Simulation summary

| Compound | Symmetry | Case | Functional | Remark | Result |
|---|---|---|---|---|---|
| Ga₆HfSc | P4/mmm | neutral vacancy on the gallium sublattice (next to 8 Ga and 4 Hf), simulation box of 32 atoms | PBEsol | - | near-Fermi-level density of states (DOS, window half-width ≈ 0.4 eV) 0.333 states/eV per atom |
| Ga₃Hf₃Sb₃Ti₇ | P6̄2m | neutral antimony self-interstitial, simulation box of 32 atoms | PBEsol | - | near-Fermi-level density of states (DOS, window half-width ≈ 0.4 eV) 0.699 states/eV per atom |
| RhPd2In4 | I4/mmm | neutral Rh-on-In antisite, 28-atom cell | SOGGA | - | near-Fermi-level density of states (DOS, window half-width ≈ 0.4 eV) 0.472 states/eV per atom |
| Ti5Ge3 | P-31m | Bi substituting for Ge, 1 in 18 | LDA | - | near-Fermi-level density of states (DOS, window half-width ≈ 0.4 eV) 0.802 states/eV per atom |
| B2 AlPt | - | - | LDA | - | near-Fermi-level density of states (DOS, window half-width ≈ 0.4 eV) 0.328 states/eV per atom |
| manganese (Mn) | Cmcm | - | HSE06 | - | near-Fermi-level density of states (DOS, window half-width ≈ 0.4 eV) 0.827 states/eV per atom |
| AuPt₅ | P4/mmm | nickel at the platinum position (site 3 of 3), 10% Ni doping | PBEsol | - | near-Fermi-level density of states (DOS, window half-width ≈ 0.4 eV) 1.252 states/eV per atom; spin polarization P close to the Fermi level -11.34 %; total spin moment ms of the cell 1.399 μB; maximum atom-resolved spin moment 0.638 μB |
| ReS₄Se₄W₃ | Pmm2 | tellurium at the selenium position (site 2 of 2), on 1 of 8 sublattice sites | rVV10 | - | near-Fermi-level density of states (DOS, window half-width ≈ 0.4 eV) 0.250 states/eV per atom; spin polarization P close to the Fermi level 3.99 %; total spin moment ms of the cell 0.467 μB; maximum atom-resolved spin moment 0.169 μB |
| Al₅Mo₂Ru | P4/mmm | palladium at the ruthenium position, on 1 of 4 sublattice sites | v2-sregTM | - | near-Fermi-level density of states (DOS, window half-width ≈ 0.4 eV) 0.597 states/eV per atom |
| Ta3Nb2W5 | P2/m | - | r2SCAN+SOC | - | near-Fermi-level density of states (DOS, window half-width ≈ 0.4 eV) 0.771 states/eV per atom |
| La2Zn5Al3 | P-4m2 | - | r2SCAN | - | near-Fermi-level density of states (DOS, window half-width ≈ 0.4 eV) 0.403 states/eV per atom |
| Mn5Si3-type Si₃Y₅ | - | lanthanum at the yttrium position (8-fold site), on 1 of 20 sublattice sites | WC | - | near-Fermi-level density of states (DOS, window half-width ≈ 0.4 eV) 0.682 states/eV per atom |
| Ag₉Bi₂Y | C2/m | neutral vacancy on the silver sublattice (site 1 of 3), simulation box of 36 atoms | PBEsol | - | near-Fermi-level density of states (DOS, window half-width ≈ 0.4 eV) 0.448 states/eV per atom |
| V2GaC | P63/mmc | Hg substituting for Ga, 1 in 8 | HISS | - | near-Fermi-level density of states (DOS, window half-width ≈ 0.4 eV) 0.387 states/eV per atom |
| Al₅W | P6₃22 | iridium at the aluminum position (site 3 of 3), on 1 of 30 sublattice sites | LDA | - | near-Fermi-level density of states (DOS, window half-width ≈ 0.4 eV) 0.289 states/eV per atom |
| SrCaNi4Sn2 | P-6m2 | neutral Sr vacancy, 32-atom cell | TASK | - | near-Fermi-level density of states (DOS, window half-width ≈ 0.4 eV) 0.606 states/eV per atom |
| orthorhombic Al₆Mn | - | gold at the manganese position, on 1 of 4 sublattice sites | HSE06 | - | near-Fermi-level density of states (DOS, window half-width ≈ 0.4 eV) 0.250 states/eV per atom |
| AgAl₂Sc₂ | P4/mbm | cadmium at the silver position, on 1 of 6 sublattice sites | HSE06 | - | near-Fermi-level density of states (DOS, window half-width ≈ 0.4 eV) 0.510 states/eV per atom |
| TaW2S6 | Cm | N substituting for S (site 1 of 6), 1 in 30 | HSE06+D3(BJ) | doubtful: the average over energy may be far from the value at the Fermi level itself, and can even change the other way | near-Fermi-level density of states (DOS, window half-width ≈ 0.4 eV) 0.194 states/eV per atom |
| Ba₂GaIrN | P4/mmm | cesium at the barium position, on 1 of 12 sublattice sites | r2SCAN+SOC | - | near-Fermi-level density of states (DOS, window half-width ≈ 0.4 eV) 0.586 states/eV per atom |
| Ni₄Ti | I4/m | - | LDA | - | near-Fermi-level density of states (DOS, window half-width ≈ 0.4 eV) 1.161 states/eV per atom |
| AgBaGe₂Mg | I4̄m2 | - | optB88-vdW | - | near-Fermi-level density of states (DOS, window half-width ≈ 0.4 eV) 0.268 states/eV per atom |
| Sc3Hf4Zr4 | P-1 | neutral Hf vacancy (next to 2 Hf, 5 Sc and 5 Zr), 44-atom cell | SG4 | - | near-Fermi-level density of states (DOS, window half-width ≈ 0.4 eV) 1.430 states/eV per atom |
| Sc₂SiZr₆ | Immm | - | r2SCAN | - | near-Fermi-level density of states (DOS, window half-width ≈ 0.4 eV) 1.084 states/eV per atom; ΔE_mix vs. I4/mmm Sc₈Si and I4/mmm Zr₈Si -5.139 meV atom⁻¹ |
| C₄HfNb₄W | P1̄ | neutral vacancy on the carbon sublattice (next to 2 Hf, 3 Nb and 1 W), simulation box of 30 atoms | HISS | - | near-Fermi-level density of states (DOS, window half-width ≈ 0.4 eV) 0.298 states/eV per atom |
| AlPd₆Sn₂ | P6̄2m | - | rev-vdW-DF2 | - | near-Fermi-level density of states (DOS, window half-width ≈ 0.4 eV) 0.338 states/eV per atom |
| Zr2Si2TeSe | P4mm | S substituting for Se, 25% S | WC | doubtful: differences from other cells or methods may come from unequal k-meshes, smearings or other settings | near-Fermi-level density of states (DOS, window half-width ≈ 0.4 eV) 0.194 states/eV per atom |
| LaTe₄Y₃ | Cmmm | neutral nitrogen at an interstitial site, simulation box of 48 atoms | v2-sregTM | - | near-Fermi-level density of states (DOS, window half-width ≈ 0.4 eV) 0.589 states/eV per atom |
| LaIrAuAl5 | Imm2 | - | vdW-DF-cx | - | near-Fermi-level density of states (DOS, window half-width ≈ 0.4 eV) 0.334 states/eV per atom |
| AuLa₅Ru₂ | Fmmm | - | PBEsol | - | near-Fermi-level density of states (DOS, window half-width ≈ 0.4 eV) 0.917 states/eV per atom |
| Co₄GeMo₄Si₃ | C2 | aluminum at the silicon position (site 1 of 2), on 1 of 9 sublattice sites | PBEsol | - | near-Fermi-level density of states (DOS, window half-width ≈ 0.4 eV) 0.727 states/eV per atom |
| ZrTa2Ir2Ga2 | R-3m | - | HSEsol | - | near-Fermi-level density of states (DOS, window half-width ≈ 0.4 eV) 0.231 states/eV per atom |